Simulation summary

With HSE06, we obtain for AgIn3Sb2Te2 (P-4m2) a theoretical min. direct gap of 0.45 eV and a theoretical SOC-corrected band gap of 0.22 eV.